CrTi₂ in Cmcm, at a pressure of 8 GPa by PET-OMAD-S (machine-learned potential) (remark: without LO-TO splitting) → top optical phonon 279 cm⁻¹
Al5P3Sb2 in R3m, -4.5% biaxial strain in the (10-10) plane, other dimensions held by HSE06 → energy relative to the unstrained cell 59.20 meV/atom, mean in-plane stress, positive in tension -9.777 GPa
Nb₂SrKO₆ in P4/mmm by PBEsol → density of states within about 0.2 eV of the Fermi level 0.174 states/eV per atom, shear modulus (Hill average) 107.2 GPa, Young's modulus (Hill average) 271.0 GPa, elastic constant C11 327.0 GPa, elastic constant C12 157.5 GPa, elastic constant C13 87.59 GPa
HfSi5C6 in R3, +1.5% biaxial strain in the (0001) plane by rMS-RPBEl → volume 12 Å³ per atom
HgAg₂GeSe₄ in I4̄2m, in the unit cell of K₂HgGeSe₄ by optB88-vdW → density of states within about 0.2 eV of the Fermi level 0.380 states/eV per atom
ordered InP₀.₅As₀.₂₅Sb₀.₂₅ in I4̄2m by PET-OMAD-S (machine-learned potential) → shear modulus (Hill average) 25.63 GPa, Young's modulus (Hill average) 66.33 GPa, elastic constant C11 75.83 GPa, elastic constant C12 44.04 GPa, elastic constant C13 41.65 GPa, elastic constant C33 76.34 GPa
ordered Ba₀.₅Sr₀.₅CaOTe in P3m1, +2.4% isotropic strain within the (0001) plane by r2SCAN+D4 (remark: without LO-TO splitting) → top optical phonon 558 cm⁻¹
Pd₂VTiSi₄ in P4/mmm by PET-OMat-S (machine-learned potential) → volume 14 Å³ per atom
PbTaP in P4/nmm by PET-MAD-S 1.6 (machine-learned potential) → volume 20 Å³ per atom
ZnSr₃O₄ in I4̄2m by PBEsol → hole mass (harmonic mean over directions) 4.065 m_e
SiP (silicon phosphide) in P3̄m1 by r2SCAN+D3(BJ) → energy of formation -0.2 eV per atom [observed: SiP (Cmc21): formation enthalpy -61.9 kJ/mol (298 K)]
SnGe2SiSe8 in P-4 by HISS → calculated smallest direct gap 3.099 eV, hole mass (harmonic mean over directions) 0.540 m_e
orthorhombic lanthanum gallate in Pnma by r2SCAN+D4 → static permittivity 26 [observed: static permittivity 25 (orthorhombic, at 1 MHz)]
NbRuCo2 in P4/mmm by r2SCAN+rVV10 → volume 13 Å³ per atom
NaClF₆ in R3̄ by LDA (remark: doubtful: it relaxed to a cell whose proportions differ from the given one's by over 8%) → hole mass (harmonic mean over directions) 1.814 m_e, shear modulus (Hill average) 14.49 GPa, Young's modulus (Hill average) 38.66 GPa, elastic constant C11 51.28 GPa, elastic constant C12 28.27 GPa, elastic constant C13 28.42 GPa
Ni₃MnS₄ in P4̄3m by LAK → calculated band gap 0.0 eV
AlAgMg₂Se₄ in I4̄2m, (001) plane strained biaxially by +2.4%, remaining dimensions unchanged by r2SCAN → energy relative to the unstrained cell 10.15 meV/atom, mean in-plane stress, positive in tension 2.515 GPa
BaHBrCl in Pm by PBEsol (remark: doubtful) → mean electron mass 0.58 electron masses
Mo2TiS3Se3 in R3 by PBEsol → calculated band gap 0.0 eV
InPd₂Pt in P4/mmm by PBEsol → volume 16 Å³ per atom
Ti2TaC3 in Immm by HISS → density of states within about 0.2 eV of the Fermi level 0.183 states/eV per atom
Na2ScSbTe4 in P2/m by PBEsol (remark: doubtful) → static permittivity 28
Au₆Pd₂Sc₃Hf in I4mm by r2SCAN → energy of formation -0.9 eV per atom
Ni₂PdMoGe₂ in P4mm, -1.5% [001] uniaxial strain by PBEsol (remark: without LO-TO splitting) → top optical phonon 291 cm⁻¹
chalcopyrite CdGeP2 in I-42d, -0.5% biaxial strain in the (001) plane by HSE06 → calculated smallest direct gap 1.715 eV, energy relative to the unstrained cell 0.365 meV/atom, mean in-plane stress, positive in tension -0.523 GPa [observed: unstrained CdGeP2 (chalcopyrite, I-42d): band gap 1.8 eV (298 K)]
Sr2Pt2Si3Ge3 in C2 by r2SCAN → energy of formation -0.7 eV per atom
PtGe in P3m1 by BLYP → density of states within about 0.2 eV of the Fermi level 0.553 states/eV per atom
LaIrSiO in P4/nmm by HSE06 (remark: doubtful) → calculated smallest direct gap 0.884 eV
ordered Ge₀.₇₅Si₀.₂₅ in Pmma, +3% isotropic strain within the (010) plane by vdW-DF3-opt2 → energy relative to the unstrained cell 17.43 meV/atom, mean in-plane stress, positive in tension 3.991 GPa
Ga₂SiSe in I4̄2d by PBEsol → elastic constant C13 46.90 GPa, elastic constant C33 96.50 GPa, elastic constant C44 41.99 GPa, Poisson's ratio (Hill average) 0.276, longitudinal speed of sound in a polycrystal 4.953 km/s, transverse speed of sound in a polycrystal 2.754 km/s
ordered K₀.₅Li₀.₅TaO₃ in Fm3̄m by optPBE-vdW → elastic Debye temperature 592.5 K
InB₄N₃P₂ in Cm by LDA → volume 10 Å³ per atom